First-principles data

* α-cristobalite SiO2(101) with 4.9 single silanols per nm², reaction O-Zr(NEtMe)3* + H2O → O-Zr(NEtMe)2(OH)* + HNEtMe (co-reactant's ligand exchange; following O-H* + Zr(NEtMe)4 → O-Zr(NEtMe)3* + HNEtMe; the grafted Zr is bonded to one O and one OH of the surface), 1.63 nm² cell: ωB97M-V//r²SCAN+rVV10 (remark: not checked against measurements) adsorption energy before reaction (negative if bound) -0.73 eV, E(separated products) − E(separated reactants) -0.62 eV
* Si(100)-(2×1), with one H on each dimer atom, etch step (*Si)2(*SiH)Si(OCH3) + HF(g) → (*Si)2SiF(OCH3) + *SiH2 (HF breaking the Si-Si dimer bond), 1.18 nm² cell: RPBE//r²SCAN+rVV10 (remark: not checked against measurements) reactant adsorption energy (negative if bound) -0.19 eV, ΔE_rxn from isolated reactants to product -0.91 eV
* H-passivated Si(001)-2×1, reaction SnCl2(g) + H* → SnHCl2* (insertion in a surface bond) at a surface Ge atom next to Ge, calculated in a cell of 2.36 square nanometers: rev-vdW-DF2//r²SCAN+rVV10 (remark: not checked against measurements) reactant adsorption energy (negative if bound) -0.63 eV, reaction energy ΔE_r with respect to the isolated reactants -0.45 eV